* Ag2Al (Pnma): r²SCAN partial DOS of Ag 4d states at EF per eV and Ag atom 0.047, partial DOS of Al 3p states at EF per eV and Al atom 0.40
* Y5CuAl4 (P4/mmm): r²SCAN partial DOS of Y 4d states at EF per eV and Y atom 0.82, partial DOS of Cu 3d states at EF per eV and Cu atom 0.30, partial DOS of Al 3p states at EF per eV and Al atom 0.27
* Fe4Co (R-3m): r²SCAN partial DOS of Fe 3d states at EF per eV and Fe atom 0.33, partial DOS of Co 3d states at EF per eV and Co atom 0.13
* V4WMo4 (I4/mmm): r²SCAN partial DOS of V 3d states at EF per eV and V atom 0.68, partial DOS of W 5d states at EF per eV and W atom 0.52, partial DOS of Mo 4d states at EF per eV and Mo atom 0.41
* La2Zn2InGa (P3m1): r²SCAN partial DOS of Ga 4p states at EF per eV and Ga atom 0.069
* LaYNi10 (Pmmm): r²SCAN partial DOS of La 5d states at EF per eV and La atom 0.25, partial DOS of La 4f states at EF per eV and La atom 0.044, partial DOS of Y 4d states at EF per eV and Y atom 0.25, partial DOS of Ni 3d states at EF per eV and Ni atom 0.67
* Ti2Fe5AlB2 (P4/mbm): r²SCAN partial DOS of Ti 3d states at EF per eV and Ti atom 0.31, partial DOS of Fe 3d states at EF per eV and Fe atom 0.96, partial DOS of Al 3p states at EF per eV and Al atom 0.076, partial DOS of B 2p states at EF per eV and B atom 0.081
* Zr4ZnGaN2 (P-6m2): r²SCAN partial DOS of Zr 4d states at EF per eV and Zr atom 0.57, partial DOS of Zn 3d states at EF per eV and Zn atom 0.017, partial DOS of Ga 4s states at EF per eV and Ga atom 0.017, partial DOS of Ga 4p states at EF per eV and Ga atom 0.11, partial DOS of N 2p states at EF per eV and N atom 0.038